fluorinated (-111) facet of m-HfO₂ carrying 18.3 F per square nanometre, reaction Hf(OH)4* → Hf vacancy + Hf(OH)4(g) at a top Hf atom (originally bonded to 6 F; already out on the surface, 6.3 Å from its lattice site), restructured surface, 1.31 nm² supercell by r²SCAN+rVV10 (remark: not checked against measurements; a state is an ion pair, not a neutral adsorbed molecule; a state may be metastable; includes a rearrangement of the surface; the surface has many rebuilt forms, and lower ones may exist; the surface is metastable, as it has a lower form) => desorption energy of the etch product 4.20 eV